First-principles data

We ran LAK on r2SCAN geometries on an In atom (bonded to 5 O at 2.06 to 2.45 Å) in amorphous InGaZnO4 of low density (5.24 g/cm³) (defect-free, quenched sample 1) (remark: such values missed their lab check, which had only other elements; a learned potential made the glass; the sign means little, as η is near 1) and found that its ¹¹⁵In C_Q is -229 MHz. When an In atom (neighbours O at 2.13, 2.16, 2.27 and 2.28 Å; H at 1.79 Å; nearest metal Zn at 3.11 Å; 1.79 Å from the defect) at an O vacancy holding one H (charge +1; as H on metal; the missing O was bonded to 2 In and 1 Zn; nearest metals In at 2.0 Å, Zn at 2.1 Å, In at 2.2 Å, In at 3.1 Å and Zn at 3.7 Å) in amorphous indium zinc oxide with an atomic In:Zn ratio of 1:1 is calculated with DFT-r2SCAN (remark: such values missed their lab check, which had only other elements; a learned potential made the glass), the ¹¹⁵In C_Q is -193 MHz and the EFG asymmetry parameter η is 0.75. We ran HSE06 on r2SCAN geometries on an In atom (bonded to 6 O; to 5 O without the defect; 2.68 Å from the defect) at interstitial H (charge -1; as a hydroxyl; nearest metals Zn at 2.3 Å, Zn at 2.4 Å, In at 2.7 Å, Zn at 2.7 Å and Zn at 2.8 Å) in amorphous In-Zn oxide (In:Zn = 1:3) (remark: such values missed their lab check, which had only other elements; a learned potential made the glass; it may ionize in a larger cell; metals trap two of the electrons, and in HSE06 such forms are almost never as stable as charge +1) and found that its ¹¹⁵In C_Q is -107 MHz. We ran DFT-r2SCAN on an In atom (bonded to 6 O; 3.56 Å from the defect) at interstitial H (charge -1; as H on metal; nearest metals In at 1.8 Å, Zn at 1.8 Å, In at 3.0 Å, Zn at 3.1 Å and Zn at 3.2 Å) in amorphous In-Ga-Zn-O (In:Ga:Zn = 2:1:2) (remark: such values missed their lab check, which had only other elements; a learned potential made the glass; usually not the lowest form at this charge) and found that its ¹¹⁵In C_Q is -88 MHz and its EFG asymmetry parameter η is 0.13. When an In atom (bonded to 6 O at 2.09 to 2.31 Å) in amorphous In-Ga-Zn-O (In:Ga:Zn = 4:2:3) (undefected host, quenched structure no. 2) is calculated with HSE06 on r2SCAN geometries (remark: such values missed their lab check, which had only other elements; a learned potential made the glass), the ¹¹⁵In C_Q is -157 MHz. We ran HSE06 on r2SCAN geometries on an In atom (bonded to 6 O at 2.10 to 2.31 Å) in amorphous In-Ga-Zn-O (In:Ga:Zn = 3:1:2) (undefected host, quenched structure no. 5) (remark: such values missed their lab check, which had only other elements; a learned potential made the glass) and found that its ¹¹⁵In C_Q is 221 MHz. When an In atom (bonded to 6 O at 2.06 to 2.60 Å) in amorphous In-Ga-Zn-O (In:Ga:Zn = 3:1:1) (undefected host, quenched structure no. 3) is calculated with DFT-r2SCAN (remark: such values missed their lab check, which had only other elements; a learned potential made the glass), the ¹¹⁵In C_Q is 224 MHz and the EFG asymmetry parameter η is 0.37. When an In atom (bonded to 5 O and 1 H; to 6 O without the defect; 2.11 Å from the defect) at an O vacancy holding one H (charge +1; as H on metal; the missing O was bonded to 2 In and 1 Ga; nearest metals In at 2.0 Å, In at 2.1 Å, Ga at 2.8 Å, In at 3.1 Å and Ga at 3.2 Å) in amorphous indium gallium oxide with an atomic In:Ga ratio of 2:1 is calculated with DFT-r2SCAN (remark: such values missed their lab check, which had only other elements; a learned potential made the glass; includes a lasting rearrangement of the glass), the ¹¹⁵In C_Q is 206 MHz and the EFG asymmetry parameter η is 0.34. We ran r2SCAN with semicore states on an In atom (bonded to 6 O at 2.13 to 2.24 Å) in amorphous In-Ga-Zn-O (In:Ga:Zn = 4:1:1) (undefected host, quenched structure no. 3) (remark: such values missed their lab check, which had only other elements; a learned potential made the glass; the sign means little, as η is near 1) and found that its ¹¹⁵In C_Q is 70 MHz. When an In atom (bonded to 5 O at 2.03 to 2.32 Å) in amorphous In-Ga-Zn-O (In:Ga:Zn = 5:1:6) (undefected host, quenched structure no. 2) is calculated with DFT-r2SCAN (remark: such values missed their lab check, which had only other elements; a learned potential made the glass), the ¹¹⁵In C_Q is -247 MHz and the EFG asymmetry parameter η is 0.49. When an In atom (neighbours O at 2.04, 2.06, 2.13, 2.15 and 2.27 Å; nearest metal In at 3.17 Å; 2.32 Å from the defect) at interstitial H (charge +1; as a hydroxyl; nearest metals In at 2.3 Å, In at 2.5 Å, In at 2.6 Å, Ga at 2.6 Å and In at 3.2 Å) in amorphous In-Ga-Zn-O (In:Ga:Zn = 5:1:3) is calculated with LAK on r2SCAN geometries (remark: such values missed their lab check, which had only other elements; a learned potential made the glass; the sign means little, as η is near 1), the ¹¹⁵In C_Q is 243 MHz and the EFG asymmetry parameter η is 0.93. When an In atom (bonded to 5 O; to 6 O without the defect; 3.78 Å from the defect) at an O vacancy holding one H (charge -1; as H on metal; the missing O was bonded to 3 In; nearest metals In at 2.0 Å, In at 2.0 Å, In at 2.2 Å, In at 3.3 Å and In at 3.8 Å) in amorphous indium zinc oxide with an atomic In:Zn ratio of 2:1 is calculated with DFT-r2SCAN (remark: such values missed their lab check, which had only other elements; a learned potential made the glass; the structure isn't a minimum in HSE06; it may ionize in a larger cell; metals trap two of the electrons, and in HSE06 such forms are almost never as stable as charge +1; includes a lasting rearrangement of the glass), the ¹¹⁵In C_Q is -312 MHz and the EFG asymmetry parameter η is 0.75.